{"formula": "C11H14Cl3NO6", "sg": "P21", "xc": "r2SCAN+rVV10", "electron effective mass along a [m_e]": 3.9}
{"formula": "Sr(SH)Br", "sg": "P6_3mc", "xc": "r2SCAN+rVV10", "electron effective mass in the ab plane [m_e]": 0.78, "c-axis electron effective mass [m_e]": 0.52}
{"formula": "C6H6CuN2O4", "sg": "C2/c", "xc": "r2SCAN+rVV10", "me* along b [m_e]": 46}
{"formula": "UHIBr", "sg": "R3m", "xc": "r2SCAN+rVV10", "electron effective mass in the ab plane [m_e]": 1.1, "c-axis electron effective mass [m_e]": 11}
{"formula": "La2SnI8", "sg": "C2/m", "xc": "r2SCAN+rVV10", "me* along b [m_e]": 1.3, "c-axis electron effective mass [m_e]": 2.1, "electron effective mass perpendicular to the bc plane [m_e]": 4.1}
{"formula": "LuBiO3", "sg": "Pnma", "xc": "r²SCAN", "electron effective mass along a [m_e]": 0.47, "me* along b [m_e]": 1.0, "c-axis electron effective mass [m_e]": 1.4}
{"formula": "Al2SnCl8", "sg": "C2/c", "xc": "r2SCAN+rVV10", "me* along b [m_e]": 1.7, "c-axis electron effective mass [m_e]": 1.9}
{"formula": "Y2O3", "sg": "Pbca", "xc": "r²SCAN", "electron effective mass along a [m_e]": 1.3, "me* along b [m_e]": 2.2, "c-axis electron effective mass [m_e]": 3.4}
{"formula": "perovskite ScRhO3", "xc": "r²SCAN", "me* along b [m_e]": 1.5, "c-axis electron effective mass [m_e]": 2.1, "electron effective mass along a [m_e]": 9.4}
{"formula": "CaAcPS", "sg": "R3m", "xc": "r2SCAN+rVV10", "electron effective mass in the ab plane [m_e]": 0.38, "c-axis electron effective mass [m_e]": 0.35}
{"formula": "KH2SeI", "sg": "Pmma", "xc": "r2SCAN+rVV10", "c-axis electron effective mass [m_e]": 0.34, "me* along b [m_e]": 0.43, "electron effective mass along a [m_e]": 0.47}
{"formula": "Rb3Nd2AcSe6", "sg": "C2/m", "xc": "r2SCAN+rVV10", "me* along b [m_e]": 0.49, "electron effective mass me* at 8° from a [m_e]": 0.52, "electron effective mass at 8° from the normal to the ab plane [m_e]": 0.70}
{"formula": "C12H10FN3O", "sg": "P2_1", "xc": "r2SCAN+rVV10", "me* along b [m_e]": 12, "effective mass of electrons at an angle of 8° to [10−1] [m_e]": 18, "effective mass of electrons at an angle of 15° to [101] [m_e]": 34}
{"formula": "AgAsSe2", "sg": "R-3", "xc": "r2SCAN+rVV10", "electron effective mass in the ab plane [m_e]": 0.81, "c-axis electron effective mass [m_e]": 0.62}
{"formula": "KNaTeF6", "sg": "P312", "xc": "r²SCAN", "electron effective mass in the ab plane [m_e]": 1.8, "c-axis electron effective mass [m_e]": 1.7}
{"formula": "K3Cu2MgCl9", "sg": "P-3m1", "xc": "r²SCAN", "electron effective mass in the ab plane [m_e]": 0.87, "c-axis electron effective mass [m_e]": 1.3}